Simulation summary

## gaseous ZnEtF, name: ethylfluorozinc
ωB97M-V//ωB97X-D3(BJ) results
energy change of the cation on relaxation from the neutral geometry: -0.63 eV

## gaseous SiMe(NMe2)3, name: tris(dimethylamino)(methyl)silane
ωB97M-V//ωB97X-D3(BJ) results
energy change of the cation on relaxation from the neutral geometry: -0.68 eV

## gaseous WCp(CO), name: carbonyl(cyclopentadienyl)tungsten
ωB97M-V//ωB97X-D3(BJ) results
remark: a ground state's spin is unsure
energy change of the cation on relaxation from the neutral geometry: -0.61 eV

## gaseous ScH3, name: scandium trihydride
ωB97M-V//ωB97X-D3(BJ) results
ΔE_relax (cation, neutral geometry → rearranged cation geometry): -2.96 eV
ΔE for anion relaxation from the neutral equilibrium structure: -0.19 eV